First-principles data

compound  space group  functional  minimum first-shell coordination distance d_min of V [angstrom]  largest V–ligand distance in the first coordination shell [angstrom]
VPtTe4  P2/m  PBE+D3(BJ)  2.686  2.715
CoV2S2Se2  Cm  DFT (LDA)  2.257  2.798
MoV3O8  C2/m  DFT (r2SCAN)  1.930  1.978
MgBiVO5 (magnesium bismuth vanadium oxide)  P21/c, monoclinic  DFT-PBEsol  1.692  1.734